{"formula": "MgAu2O4", "sg": "I41/a", "xc": "r²SCAN+D3(BJ)", "harmonic mean of the directional hole effective masses [m_e]": 0.889}
{"formula": "ZrPtCu2", "sg": "Cmcm", "xc": "hybrid DFT (HSE06)", "calculated electronic band gap [eV]": 0.0}
{"formula": "Cu10SnGe", "sg": "C2/m", "case": "under 3 GPa", "xc": "DFT (r2SCAN)", "lowest ω_opt(Γ) (< 0 if imaginary) [cm⁻¹]": 65.65}
{"formula": "Rb4AuI3", "sg": "Cmmm", "xc": "MACE-MPA-0 (machine-learned potential)", "bulk modulus B0 [GPa]": 9}
{"formula": "silicon monotelluride", "sg": "Cmc21", "case": "-3% biaxial strain parallel to (010)", "xc": "MN12-SX", "calculated min. direct gap [eV]": 1.102}
{"formula": "CrNi4", "sg": "I4/m", "xc": "DFT (r2SCAN)", "remark": "doubtful: the cells may be in different spin or electronic states, so their differences needn't come from the stated change", "density of states within about 0.4 eV of the Fermi energy [states/eV per atom]": 1.273}
{"formula": "α-tungsten diphosphide", "xc": "DFT-PBEsol", "density of states within about 0.2 eV of the Fermi energy [states/eV per atom]": 0.275}
{"formula": "RbTcF6", "sg": "Fm-3m", "xc": "DFT (r2SCAN)", "density of states within about 0.2 eV of the Fermi energy [states/eV per atom]": 2.078}